Computed values

compound	space group	system	theory	remark	surface energy per unit area [J m⁻²]
orthorhombic CdHgOSe (100) surface	Pca2₁, #29	10.0 Å film	hybrid DFT (HSE06)	doubtful: it includes the strain energy of another functional's geometry	0.29
LiNbO3-type MgTiO3	R3c	(11-20) surface, 7.6 Å film	MACE-MPA-0+D3(BJ) (machine-learned potential)	-	1.69
cubic Ba₂FeBiO₆ (110) surface	Fm3̄m, #225	5.8 Å film	r²SCAN+rVV10	not the ground state; doubtful: it includes the strain energy of another functional's geometry	0.83
monoclinic Sr₂Ag (110) surface	C2/m, #12	12.0 Å film	DFT (r2SCAN)	-	0.57